[DFT (PBEsol)] orthorhombic C₃Ge₃Si₄Sn₂ (Pmm2), under biaxial strain of -1% in the (010) plane: near-Fermi-level density of states (DOS, window half-width ≈ 0.4 eV) = 0.084 states/eV per atom, strain energy per atom = 2.231 meV per atom, direction-averaged in-plane stress σip (positive for tension) = -1.946 GPa